{"compound": "CoSi2(111) (bare, Si-Co-Si termination)", "system": "surface Co atom (bonded to 7 Si, and to Br and Ti of the adsorbate; 0.3 Å below the adsorbate-free surface's top heavy atom) beside reacted TiBr4 (split into Br3Ti (on Co and Si) and Br (on Co and Si)), θ = 0.91 nm⁻²", "method": "r2SCAN ΔSCF on r2SCAN+rVV10 geometries", "remark": "its lab check passed, but had no case like this; its calibration, in a metal, may not carry over; other products may be lower", "Co 2p3/2 BE (vs. EF, one-point calibration to experiment) [eV]": 778.45}